1. triclinic PbCuAsO$_{4}$ (P-1): strained cells' levels (r2SCAN, without spin-orbit coupling) electron deformation potential 1.0 eV
2. defect chalcopyrite HgGa2S4 (I-4): strained cells' levels (r2SCAN, without spin-orbit coupling) electron deformation potential 4.4 eV
3. trigonal YSc$_{2}$N$_{3}$ (yttrium scandium nitride) (P-3m1): strained cells' levels (r2SCAN, without spin-orbit coupling) electron deformation potential 4.9 eV
4. tetragonal Ga$_{2}$TeSe$_{2}$ (I4$_{1}$md), temperature: 900, bands: hse06, carriers: electrons, doping: 19: strained cells' levels (r2SCAN, without spin-orbit coupling) electron deformation potential 0.8 eV
5. alpha-BaZn$_{2}$As$_{2}$ (Pnma): strained cells' levels (r2SCAN, without spin-orbit coupling) electron deformation potential 3.9 eV
6. monoclinic Ca$_{2}$Ni$_{3}$O$_{8}$ (calcium nickel oxide) (C2/m): strained cells' levels (r2SCAN, without spin-orbit coupling) electron deformation potential 1.5 eV
7. NaZn(SO4)F (C2/c): strained cells' levels (r2SCAN, without spin-orbit coupling) electron deformation potential 6.2 eV
8. monoclinic W$_{2}$SbAs$_{3}$O$_{12}$ (Pm), temperature: 900, bands: hse06, carriers: electrons, doping: 19: strained cells' levels (r2SCAN, without spin-orbit coupling) electron deformation potential 4.3 eV
9. tetragonal MgHgTe$_{2}$ (magnesium mercury telluride) (I-42d), temperature: 600, bands: hse06, carriers: electrons, doping: 19: strained cells' levels (r2SCAN, without spin-orbit coupling) electron deformation potential 4.5 eV
10. triclinic Cu$_{2}$InAlSe$_{2}$S$_{2}$ (P1): strained cells' levels (r2SCAN, without spin-orbit coupling) electron deformation potential 5.4 eV
11. orthorhombic Mg$_{2}$GaPN$_{4}$ (Pmn2$_{1}$): strained cells' levels (r2SCAN, without spin-orbit coupling) electron deformation potential 5.3 eV
12. orthorhombic tin sesquiselenide (Sn$_{2}$Se$_{3}$) (Pnma): strained cells' levels (r2SCAN, without spin-orbit coupling) electron deformation potential 1.8 eV
13. tetragonal CuGaSiSe$_{4}$ (I-4): strained cells' levels (r2SCAN, without spin-orbit coupling) electron deformation potential 5.7 eV
14. rhombohedral K$_{8}$As$_{2}$Te (R-3m), temperature: 600, bands: hse06, carriers: electrons, doping: 19: strained cells' levels (r2SCAN, without spin-orbit coupling) electron deformation potential 0.4 eV
15. stannite Cu$_{2}$CdSiTe$_{4}$ (I-42m): strained cells' levels (r2SCAN, without spin-orbit coupling) electron deformation potential 4.7 eV
16. BiSb3Te6 (R3m), temperature: 600, bands: hse06, carriers: electrons, doping: 19: strained cells' levels (r2SCAN, without spin-orbit coupling) electron deformation potential 3.1 eV
17. GaOF (Pmn21): strained cells' levels (r2SCAN, without spin-orbit coupling) electron deformation potential 8.4 eV
18. Zn3SeS2 (Fdd2): strained cells' levels (r2SCAN, without spin-orbit coupling) electron deformation potential 6.7 eV
19. wurtz-stannite Ag$_{2}$CdSnS$_{4}$: strained cells' levels (r2SCAN, without spin-orbit coupling) electron deformation potential 4.1 eV
20. tetragonal CaAg$_{2}$GeS$_{4}$ (P-42m): strained cells' levels (r2SCAN, without spin-orbit coupling) electron deformation potential 3.0 eV
21. tetragonal CdBeS$_{2}$ (cadmium beryllium sulfide) (I-42d): strained cells' levels (r2SCAN, without spin-orbit coupling) electron deformation potential 4.5 eV
22. monoclinic Ba$_{2}$Bi$_{2}$O$_{5}$ (barium bismuth oxide) (P2$_{1}$/c): strained cells' levels (r2SCAN, without spin-orbit coupling) electron deformation potential 2.2 eV
23. InSiTe3 (R-3), temperature: 600, bands: hse06, carriers: electrons, doping: 19: strained cells' levels (r2SCAN, without spin-orbit coupling) electron deformation potential 1.3 eV
24. tetragonal AgCuInGaTe$_{4}$ (I-4): strained cells' levels (r2SCAN, without spin-orbit coupling) electron deformation potential 6.0 eV